[r²SCAN] Pt₆IrCo₅ [Immm, no. 71]: Co-site μ_spin magnitude (incl. SOC) = 2.21 μ_B, Ir-site μ_spin magnitude (incl. SOC) = 0.67 μ_B, Pt-site μ_spin magnitude (incl. SOC) = 0.36 μ_B, net spin moment with SOC = 13.20 μB per formula unit
[r²SCAN] Ir₂Co₃ [R-3m, no. 166]: Co-site μ_spin magnitude (incl. SOC) = 2.08 μ_B, Ir-site μ_spin magnitude (incl. SOC) = 0.48 μ_B, net spin moment with SOC = 6.85 μB per formula unit
[r²SCAN] SnYBa [P4/nmm, no. 129]: Y-site μ_spin magnitude (incl. SOC) = 0.35 μ_B
[r2SCAN+rVV10] TiNp₃Rb₃S₈ [R-3m, no. 166]: Np-site μ_spin magnitude (incl. SOC) = 3.33 μ_B